[HSE06-D3//r²SCAN+rVV10] SiHMe3 adsorbed on Si(100)-(2×1), with one F on each dimer atom, coverage 0.85 per nm², reacted: split into SiC3H9F (with F from the surface, unbound) and H (on Si), 1 Si-H bond opened (remark: not checked against measurements; other products may be lower): reactive adsorption energy from the gas (negative if exothermic) = -1.07 eV
[r²SCAN on HSE06 geometries] GaInO4Zn [P2/m], (Hf_In + Va_Ga) complex, Ga and Zn ordered in rows, charge -1, spin 1/2, on the In site with 6 O at a mean 2.19 Å, about C1 symmetry, nucleus: In with 6 O at 2.13 to 2.22 Å, 4.87 Å from the atom with the most spin: quadrupole coupling eQVzz/h of ¹¹⁵In = 170 MHz, net spin on the atom (in its Voronoi cell) = 0.000 electrons
[PBEsol on r²SCAN geometries] Al3Sc [Pm-3m], Zn on Al's site (remark: not checked against measurements): solution energy (against bulk Zn and bulk Al) = 0.03 eV
[PBEsol on HSE06 geometries] bilayer of a-SiO2 on top of a-InGaZnO4, model's 2 O atoms bonded to two Ga and two Zn in the amorphous InGaZnO4 in a stack (remark: atoms' shifts narrowly missed their lab check; one small model of the interface): mean initial-state O 1s binding-energy shift (relative to the mean line inside the amorphous InGaZnO4) = -0.05 eV, lowest initial-state O 1s binding-energy shift (relative to the mean line inside the amorphous InGaZnO4) = -0.16 eV, highest initial-state O 1s binding-energy shift (relative to the mean line inside the amorphous InGaZnO4) = 0.07 eV